First-principles data

r2SCAN+rVV10 gives LaSc5Sb6 (space group C2/m, No. 12) a 44 component of the elastic stiffness tensor in Voigt notation of 53.2 GPa, a 55 component of the elastic stiffness tensor in Voigt notation of 53.2 GPa, a 66 component of the elastic stiffness tensor in Voigt notation of 38.5 GPa, a 15 component of the elastic stiffness tensor in Voigt notation of -20.2 GPa, a 25 component of the elastic stiffness tensor in Voigt notation of 19.9 GPa and a 35 component of the elastic stiffness tensor in Voigt notation of -0.4 GPa.
r2SCAN+rVV10 predicts that ZnIn3AsTe4 (space group P1, No. 1) has a 44 component of the elastic stiffness tensor in Voigt notation of 16.5 GPa, a 55 component of the elastic stiffness tensor in Voigt notation of 26.3 GPa, a 66 component of the elastic stiffness tensor in Voigt notation of 27.4 GPa, a 14 component of the elastic stiffness tensor in Voigt notation of 0.2 GPa, a 15 component of the elastic stiffness tensor in Voigt notation of -0.1 GPa and a 16 component of the elastic stiffness tensor in Voigt notation of 0.4 GPa.
r²SCAN predicts that Pu3Co (space group Cmcm, No. 63) has a 11 component of the elastic stiffness tensor in Voigt notation of 81.1 GPa, a 12 component of the elastic stiffness tensor in Voigt notation of 27.8 GPa, a 13 component of the elastic stiffness tensor in Voigt notation of 31.5 GPa, a 22 component of the elastic stiffness tensor in Voigt notation of 66.7 GPa, a 23 component of the elastic stiffness tensor in Voigt notation of 34.1 GPa and a 33 component of the elastic stiffness tensor in Voigt notation of 76.4 GPa.
r²SCAN gives KHoP4O12 (space group C2/c, No. 15) a 44 component of the elastic stiffness tensor in Voigt notation of 35.2 GPa, a 55 component of the elastic stiffness tensor in Voigt notation of 33.3 GPa, a 66 component of the elastic stiffness tensor in Voigt notation of 28.5 GPa, a 15 component of the elastic stiffness tensor in Voigt notation of -2.2 GPa, a 25 component of the elastic stiffness tensor in Voigt notation of 4.7 GPa and a 35 component of the elastic stiffness tensor in Voigt notation of -2.1 GPa.
r²SCAN predicts that Ti4Ta2Nb2W (space group P-1, No. 2) has a 11 component of the elastic stiffness tensor in Voigt notation of 218 GPa, a 12 component of the elastic stiffness tensor in Voigt notation of 120 GPa, a 13 component of the elastic stiffness tensor in Voigt notation of 131 GPa, a 22 component of the elastic stiffness tensor in Voigt notation of 224 GPa, a 23 component of the elastic stiffness tensor in Voigt notation of 124 GPa and a 33 component of the elastic stiffness tensor in Voigt notation of 218 GPa.
r²SCAN predicts that Ag2Cr3TaS8 (space group P2221, No. 17) has a 44 component of the elastic stiffness tensor in Voigt notation of 35.1 GPa, a 55 component of the elastic stiffness tensor in Voigt notation of 19.4 GPa and a 66 component of the elastic stiffness tensor in Voigt notation of 29.7 GPa.
r²SCAN gives Fe3Ga2Si3 (space group P-1, No. 2) a 44 component of the elastic stiffness tensor in Voigt notation of 122 GPa, a 55 component of the elastic stiffness tensor in Voigt notation of 128 GPa, a 66 component of the elastic stiffness tensor in Voigt notation of 124 GPa, a 14 component of the elastic stiffness tensor in Voigt notation of 1.9 GPa, a 15 component of the elastic stiffness tensor in Voigt notation of 7.8 GPa and a 16 component of the elastic stiffness tensor in Voigt notation of 3.3 GPa.
r2SCAN+U predicts that CaY2MoO6 (space group P1, No. 1) has a 24 component of the elastic stiffness tensor in Voigt notation of 0.2 GPa, a 25 component of the elastic stiffness tensor in Voigt notation of -4.8 GPa, a 26 component of the elastic stiffness tensor in Voigt notation of -0.6 GPa, a 34 component of the elastic stiffness tensor in Voigt notation of 0.8 GPa, a 35 component of the elastic stiffness tensor in Voigt notation of -4.1 GPa and a 36 component of the elastic stiffness tensor in Voigt notation of 1.2 GPa.
r2SCAN+rVV10 gives FeMo2Te4 (space group P1, No. 1) a 45 component of the elastic stiffness tensor in Voigt notation of 1.9 GPa, a 46 component of the elastic stiffness tensor in Voigt notation of -0.2 GPa and a 56 component of the elastic stiffness tensor in Voigt notation of 0.4 GPa.
r²SCAN gives BaZn3Sn4O12 (space group Im-3, No. 204) a 11 component of the elastic stiffness tensor in Voigt notation of 334 GPa, a 12 component of the elastic stiffness tensor in Voigt notation of 116 GPa and a 44 component of the elastic stiffness tensor in Voigt notation of 72.5 GPa.
r²SCAN predicts that Ba13Mg2 (space group P-1) has a 24 component of the elastic stiffness tensor in Voigt notation of -0.8 GPa, a 25 component of the elastic stiffness tensor in Voigt notation of 1.0 GPa, a 26 component of the elastic stiffness tensor in Voigt notation of -1.3 GPa, a 34 component of the elastic stiffness tensor in Voigt notation of 0.9 GPa, a 35 component of the elastic stiffness tensor in Voigt notation of -1.8 GPa and a 36 component of the elastic stiffness tensor in Voigt notation of 0.2 GPa.
r²SCAN predicts that Ni3Pt5 (space group P4/mmm, No. 123) has a 11 component of the elastic stiffness tensor in Voigt notation of 405 GPa, a 12 component of the elastic stiffness tensor in Voigt notation of 145 GPa, a 13 component of the elastic stiffness tensor in Voigt notation of 197 GPa, a 33 component of the elastic stiffness tensor in Voigt notation of 306 GPa, a 44 component of the elastic stiffness tensor in Voigt notation of 120 GPa and a 66 component of the elastic stiffness tensor in Voigt notation of 79.8 GPa.